An In atom (bonded to 5 O; 3.79 Å from the defect) at interstitial H (charge +1; as a hydroxyl; nearest metals Zn at 2.5 Å, Zn at 2.6 Å, In at 2.7 Å, Zn at 2.9 Å and Zn at 3.0 Å) in amorphous InGaZnO4 (cooled at 3 K/ps) was studied in r2SCAN (remark: not checked against measurements; a learned potential made the glass; without the cell's charged background, about 0.2 eV higher per unit of positive charge; with the core hole its sign may differ), where its initial-state In 1s core-level shift (CLS) from the mean In binding energy in the defect-free film equals 0.10 eV and its initial-state chemical shift of the In 1s XPS binding energy from the same atom's defect-free value equals 0.03 eV.